HSE06 predicts that an H interstitial defect near the Al2O3–GaN(0001) interface (5.1 Å into amorphous Al2O3 from interface 1, Ga face (0001) of GaN against Al2O3, bonded to 1 O at charge +1 and to 1 Al at charge -1) (remark: one site in one model; one charge is only metastable; includes a wider rearrangement of the stack; the H stays a proton, with its electrons on the stack's own atoms; this method missed its lab check) has a +1/0 trap level above the GaN valence band edge of 5.04 eV, a conduction band minimum of GaN minus the (+1/0) charge transition level of -1.83 eV, a thermodynamic charge-state transition energy (+1/0) measured from the valence band top of amorphous Al2O3 of 5.99 eV and a thermodynamic transition level (+1/0), energy below the conduction band minimum of amorphous Al2O3 of -0.56 eV.